| crystal | system | theory | remark | result |
|---|---|---|---|---|
| clean Pt(111) surface | reaction MoO2Cl2 → MoO2Cl* + Cl* at a full inhibitor layer of trimethoxy(propyl)silane (bound by Si(nPr)(OMe)3 → SiC6H15O3* + ½ H2; 1.8 per nm²), less one molecule per cell,, lateral cell area: 1.67 nm² | r2SCAN+rVV10 | an unconfirmed saddle | reacting Mo–Cl bond distance at the saddle point 4.03 Å; reacting Mo–Pt bond distance at the saddle point 2.53 Å; reacting Cl–Pt bond distance at the saddle point 2.37 Å |
| clean Mo(110) surface | reaction MoOCl4 → MoOCl3* + Cl* at a full inhibitor layer of butanethiol (bound by BuSH → C4H9S* + ½ H2; 5.9 per nm²), less one molecule per cell,, lateral cell area: 1.54 nm² | r2SCAN+rVV10 | an unconfirmed saddle; the inhibitors move aside, over an unknown barrier | shorter reacting Mo-Cl distance at the transition state 2.44 Å; longer active Mo-Cl distance in the transition state 2.85 Å; saddle-point distance d<sub>TS</sub> between the reacting Mo atoms 2.84 Å |
| clean W(110) surface | reaction MoOCl4 → MoOCl3* + Cl* at a full inhibitor layer of acetylacetone (enol) (bound by Hacac → C5H7O2* + ½ H2; 2.7 per nm²), less one molecule per cell,, lateral cell area: 1.48 nm² | r2SCAN+rVV10 | - | reacting Mo–Cl bond distance at the saddle point 2.59 Å; reacting Mo–W bond distance at the saddle point 3.10 Å; reacting Cl–W bond distance at the saddle point 2.53 Å |
| bare (100) face of TiN | reaction MoO2Cl2 → MoO2Cl* + Cl* at a full inhibitor layer of thiophene (bound by thiophene → C4H3S* + ½ H2; 3.9 per nm²), lateral cell area: 1.78 nm² | r2SCAN+rVV10 | an unconfirmed saddle; other bonds change too | reacting Mo–Cl bond distance at the saddle point 3.28 Å; reacting Mo–Ti bond distance at the saddle point 3.60 Å; reacting Cl–Ti bond distance at the saddle point 2.30 Å |